DFT results

Compound & Symmetry & Case & Method & Theoretical band gap [eV] & experiment \\
\hline
beta1-Ni$_3$Si & - & - & MS-PBEl & 0.0 & band gap = 0 eV (metallic, no gap) \\
kesterite Cu2ZnSnSe4 & I-4 & +1.5% shear strain between [100] and [001] & HSEsol & 0.7 & unstrained Cu2ZnSnSe4 (I-4): band gap = 1.0 eV (direct) \\
Ag4HgGe2Te7 & Cc & - & B1WC & 0.6 & - \\
spinel CdAl$_2$O$_4$ & - & under 4 GPa & B1WC & 4.4 & - \\